DFT results

ordered Cd₀.₆Hg₀.₄Se₀.₄S₀.₆ (Imm2, orthorhombic) | vdW-DF3-opt2 (remark: doubtful: it includes the strain energy of another functional's geometry) | mixing energy relative to Cd₃Hg₂Se₅ and Cd₃Hg₂S₅ in the Imm2 structure 8.032 meV per atom
ordered Cd₀.₆Hg₀.₄Se₀.₆S₀.₄ (Cm, monoclinic) | HSE | mixing energy relative to Cd₃Hg₂Se₅ and Cd₃Hg₂S₅ in the Imm2 structure 6.990 meV per atom